Formula & Symmetry & System & Theory & Remark & Result \\
\hline
MgV2I6 & C2/m, No. 12 & - & r2SCAN+D3(BJ) & - & heat of formation -1.21 eV atom⁻¹ \\
CsLaSe2O8 & P-3m1, No. 164 & - & BEEF-vdW & doubtful & direction-averaged hole mass m_h (harmonic mean) 3.340 m_e \\
chalcopyrite zinc silicon nitride & - & - & HSE & - & calculated electronic band gap 4.58 eV \\
NbZr3N4 & Pmmm, No. 47 & - & GGA-PBEsol & - & volume per atom 11.5 Å³/atom \\
Hf3SnO8 & I-42m & +2.4% biaxial strain in the (001) plane & mBEEF & - & calculated electronic band gap 3.83 eV \\
TiNb2MoN4 & P3m1, No. 156 & - & r²SCAN & - & lowest zone-center optical phonon frequency (negative if imaginary) 132.4 cm-1 \\
CdPbSb2 & I-42d, No. 122 & - & GGA-PBEsol & - & heat of formation 0.12 eV atom⁻¹ \\
K2AgAuTe2 & P-6m2, No. 187 & - & optB88-vdW & - & density of states within about 0.2 eV of the Fermi energy 0.036 states/eV per atom \\
Mg5Pt3 & Cmmm & - & GGA-PBEsol & - & volume per atom 16.4 Å³/atom \\
half-Heusler TaIrGe & - & +1% biaxial strain in the (110) plane & rSCAN & - & volume per atom 18.0 Å³/atom \\
Al3GaN2PAs & Cm, No. 8 & - & r2SCAN+SOC & - & heat of formation -0.66 eV atom⁻¹ \\
Sc3As2S & Immm, No. 71 & -3% biaxial strain in the (100) plane & HSE & without LO-TO splitting & highest-frequency Γ mode without LO–TO splitting 330 cm-1 \\
Sc2O2S & P-3m1 & - & GGA-PBEsol & - & average electron effective mass 0.78 m_e \\
B5N3Sb2 & Imm2, No. 44 & - & GGA-PBEsol & - & density of states within about 0.2 eV of the Fermi energy 0.151 states/eV per atom; Hill shear modulus 59.64 GPa; Young's modulus (Voigt–Reuss–Hill average) 145.1 GPa; isotropic Poisson ratio (VRH) 0.216; polycrystalline longitudinal sound velocity 5.578 km/s; shear sound speed (polycrystalline) 3.357 km/s \\
CsRbSr2As2 & P4mm, No. 99 & - & LAK & - & average electron effective mass 0.26 m_e \\
Sr3BPO3 & P63/mmc, No. 194 & - & SevenNet-0 (machine-learned potential) & - & heat of formation -2.34 eV atom⁻¹ \\
Co4Ni2Pt3 & C2/m, No. 12 & - & GGA-PBEsol & - & density of states within about 0.4 eV of the Fermi energy 1.050 states/eV per atom; near-E_F spin polarization -59.93 %; Hill shear modulus 117.6 GPa; Young's modulus (Voigt–Reuss–Hill average) 304.6 GPa; maximum zone-centre vibrational frequency of the computational cell 291.7 cm-1; largest atomic spin magnetic moment 1.853 Bohr magnetons \\
Cd4S3Se & Pmm2 & - & r²SCAN & - & lowest zone-center optical phonon frequency (negative if imaginary) 41.08 cm-1; lattice thermal conductivity (κ_xx + κ_yy + κ_zz)/3 at 300 K 9.164 W m⁻¹ K⁻¹; mean κ_lat of the monoisotopic crystal at T = 300 K 9.427 W m⁻¹ K⁻¹ \\
HfV3C4 & Pm-3m, No. 221 & - & PET-MAD-S 1.6 (machine-learned potential) & - & heat of formation -0.60 eV atom⁻¹ \\
In2Al & P4/mmm, No. 123 & - & GGA-PBEsol & - & ρ_0λ along c 7.484 10⁻¹⁶ Ω m² \\
Ca3AlO4F & I4/mcm, No. 140 & - & GGA-PBEsol & - & direction-averaged hole mass m_h (harmonic mean) 1.785 m_e; Hill shear modulus 68.86 GPa; Young's modulus (Voigt–Reuss–Hill average) 171.3 GPa; C11 182.3 GPa; C12 64.16 GPa \\
In2Ga3P3As2 & R3m & - & r²SCAN & - & heat of formation -0.41 eV atom⁻¹ \\
TiMo2Si2C5 & R3m, No. 160 & +2% biaxial strain in the (0001) plane & GGA-PBEsol & - & volume per atom 11.9 Å³/atom \\
LaLuCu2O2Se2 & P4mm, No. 99 & - & HSE & - & lowest zone-center optical phonon frequency (negative if imaginary) 47.45 cm-1 \\
Mg3Zn2Se5 & I-4m2, No. 119 & +3% uniaxial strain along [110], other dimensions held & GGA-PBEsol & - & static k value 8.7 \\
Li3TbBi2 & P-3m1, No. 164 & - & HSE & - & density of states within about 0.2 eV of the Fermi energy 0.024 states/eV per atom; near-E_F spin polarization 94.05 %; largest atomic spin magnetic moment 6.072 Bohr magnetons \\
Sr2Al3Sn & R-3m, No. 166 & - & MACE-MPA-0 (machine-learned potential) & - & bulk modulus B_0 45 GPa \\
Mo2W5 & R-3m, No. 166 & - & r²SCAN & without LO-TO splitting & highest-frequency Γ mode without LO–TO splitting 239 cm-1 \\
W3MoN4 & Pm & - & GGA-PBEsol & - & lowest zone-center optical phonon frequency (negative if imaginary) 87.41 cm-1; electron-phonon coupling parameter 1.273; electronic MFP λ_e (T = 300 K) 1.802 nm \\
Fr2K2OCl2 & I4/mmm, No. 139 & - & r2SCAN+D3(BJ)-ATM & - & static k value 8.0 \\
Ni5Sn & Cmmm, No. 65 & - & GGA-PBEsol & - & volume per atom 11.7 Å³/atom \\
Mg3Hg2ZnSe6 & P3m1, No. 156 & - & vdW-DF2 & - & volume per atom 29.4 Å³/atom \\